Computed values

At the DFT (LDA) level, Li4Zn4As3P (P-43m, No. 215) shows a birefringence (extraordinary less ordinary index) of 0.000.
According to DFT (LDA), ZnCd3Te4 (P-43m, No. 215) has a birefringence (extraordinary less ordinary index) of 0.000.
According to PBEsol+D3(BJ), zincblende AlAs has a birefringence (extraordinary less ordinary index) of 0.000.
At the DFT-PBE level, elpasolite Cs2AgInCl6 shows a birefringence (extraordinary less ordinary index) of 0.000.